With AMSET without the carriers' screening of phonons (r2SCAN's bands fitted to HSE06's, with spin-orbit coupling), we obtain for monoclinic V2O5 [C2/m] a share of polar phonons in the pure crystal's scattering of electrons at 900 K of 97 %, a ratio of the best axis's peak power factor with electrons at 900 K by AMSET to the worst axis's at that doping of 8.8, a peak power factor with electrons at 900 K by AMSET along the best axis of 4.5 μW/(cm K²), a conductivity with 10¹⁹ electrons per cm³ at 900 K by AMSET of 1 S/cm and a mobility with 10¹⁹ electrons per cm³ at 900 K by AMSET of 1 cm²/(V s). Calculations on monoclinic Zr6Ti2Re [C2/m] (spin-orbit: if heavy) with Eliashberg theory (on r2SCAN's linear response, with PBEsol's spin-orbit correction) yield a superconducting temperature by isotropic Eliashberg theory of 9.8 K, a superconducting temperature by anisotropic Eliashberg theory in r2SCAN, with any correction for spin-orbit coupling of 10.2 K, an electron-phonon coupling λ of 1.00, a logarithmic mean energy of the phonons that couple in r2SCAN, with any correction for spin-orbit coupling of 14.2 meV, a Sommerfeld coefficient γ in r2SCAN, with any correction for spin-orbit coupling of 53.03 mJ/(mol K²) and a London penetration depth without defects in r2SCAN, with any correction for spin-orbit coupling of 106 nm. Calculations on tetragonal BaGeAs2 [I-42d] (carriers: holes, per-atom: 0.05) with r2SCAN yield a superconducting temperature with 0.05 holes per atom in r2SCAN of 0.0 K, a superconducting temperature by anisotropic theory with 0.05 holes per atom in r2SCAN of 0.0 K, an electron-phonon coupling λ with 0.05 holes per atom in r2SCAN of 0.18 and a logarithmic mean energy of the phonons that couple with 0.05 holes per atom in r2SCAN of 11.2 meV. With HSE06, we obtain for Li2La3Ga2Ge3O5 [R-3m] a calculated band gap of 0.00 eV.